DFT results

Crystal  Space group  System  Theory  Remark  Result
BeGeCTe  I2₁2₁2₁  neutral missing Te atom, +3% biaxial strain in the (010) plane of the ordered structure, 32-atom supercell  LDA  doubtful: the average over energy may be far from the value at the Fermi level itself, and can even change the other way  density of states N(E) averaged over approximately E_F ± 0.4 eV 0.235 states/eV per atom
HoS  Fm-3m  (110) surface plane, film thickness 3.9 Å  GGA-PBEsol  doubtful: it includes the strain energy of another functional's geometry  specific surface energy 1.18 J m⁻²
SiGeO₄  P2₁  (100) surface plane, film thickness 4.3 Å  GGA-PBE  -  VBM depth below vacuum 7.97 eV
SnSi  F-43m  -  r²SCAN  -  B_0 64 GPa